Crystal, Space group, Theory, Formation energy [eV/atom]
MnPt2Sb, "I4/mmm, no. 139", OFR2, -0.2